| compound | space group | method | onset of strong absorption (10 per μm) [eV] | reflectance at 589 nm [%] | refractive index at 589 nm | extinction coefficient at 589 nm | refractive index at 193 nm | extinction coefficient at 193 nm |
|---|---|---|---|---|---|---|---|---|
| Pb<sub>2</sub>ZrSnO<sub>6</sub> | P4/mmm | evGW@r²SCAN | 4.150 | 17.98 | 2.473 | 0.000 | 2.871 | 1.756 |